DFT results

helium–selenium neutral-atom pair in isolation, lowest electronic state found, the interaction energy over the bare nuclei's repulsion; scalar-relativistic r2SCAN (remark: not checked against measurements); screening function at an interatomic distance of 0.07 Å 0.589; screening function at an interatomic distance of 0.1 Å 0.493; screening function at an interatomic distance of 0.125 Å 0.429; screening function at an interatomic distance of 0.15 Å 0.374; screening function at an interatomic distance of 0.2 Å 0.285; screening function at an interatomic distance of 0.25 Å 0.220
argon–potassium neutral-atom pair in isolation, lowest electronic state found, the interaction energy over the bare nuclei's repulsion; scalar-relativistic r2SCAN (remark: not checked against measurements); screening function at an interatomic distance of 2.8 Å 0.000134; screening function at an interatomic distance of 3 Å 7.95e-05; screening function at an interatomic distance of 3.25 Å 4.65e-05; screening function at an interatomic distance of 3.5 Å 3.06e-05
palladium–lanthanum neutral-atom pair in isolation, lowest electronic state found, the interaction energy over the bare nuclei's repulsion; scalar-relativistic r2SCAN (remark: not checked against measurements); screening function at an interatomic distance of 0.35 Å 0.0872; screening function at an interatomic distance of 0.4 Å 0.0693; screening function at an interatomic distance of 0.45 Å 0.0561; screening function at an interatomic distance of 0.5 Å 0.0459; screening function at an interatomic distance of 0.6 Å 0.0307; screening function at an interatomic distance of 0.7 Å 0.0207
lithium–thallium neutral-atom pair in isolation, lowest electronic state found, the interaction energy over the bare nuclei's repulsion; scalar-relativistic r2SCAN (remark: not checked against measurements; lacks spin-orbit coupling, which matters here); screening function at an interatomic distance of 2.2 Å -0.000150; screening function at an interatomic distance of 2.4 Å -0.000410
an isolated pair of neutral Zn and Re atoms, lowest electronic state found, the interaction energy over the bare nuclei's repulsion; scalar-relativistic r2SCAN (remark: not checked against measurements; lacks spin-orbit coupling, which matters here); screening function at an interatomic distance of 1.6 Å 0.000567; screening function at an interatomic distance of 1.8 Å 0.000264; screening function at an interatomic distance of 2 Å 0.000103; screening function at an interatomic distance of 2.2 Å 2.52e-05; screening function at an interatomic distance of 2.4 Å -1.94e-06; screening function at an interatomic distance of 2.6 Å -1.5e-05
vanadium–rhenium neutral-atom pair in isolation, lowest electronic state found, the interaction energy over the bare nuclei's repulsion; scalar-relativistic r2SCAN (remark: not checked against measurements; r2SCAN's free V atom has a configuration that isn't the lowest in CCSD(T); lacks spin-orbit coupling, which matters here); screening function at an interatomic distance of 1 Å 0.00493; screening function at an interatomic distance of 1.1 Å 0.00311; screening function at an interatomic distance of 1.2 Å 0.00187; screening function at an interatomic distance of 1.3 Å 0.00104; screening function at an interatomic distance of 1.4 Å 0.000487; screening function at an interatomic distance of 1.5 Å 0.000142
iron–cesium neutral-atom pair in isolation, lowest electronic state found, the interaction energy over the bare nuclei's repulsion; scalar-relativistic r2SCAN (remark: not checked against measurements); screening function at an interatomic distance of 0.3 Å 0.128; screening function at an interatomic distance of 0.35 Å 0.101; screening function at an interatomic distance of 0.4 Å 0.0807; screening function at an interatomic distance of 0.45 Å 0.0648; screening function at an interatomic distance of 0.5 Å 0.0514; screening function at an interatomic distance of 0.6 Å 0.0333
scandium–selenium neutral-atom pair in isolation, lowest electronic state found, the interaction energy over the bare nuclei's repulsion; scalar-relativistic r2SCAN (remark: not checked against measurements); screening function at an interatomic distance of 2 Å -0.000739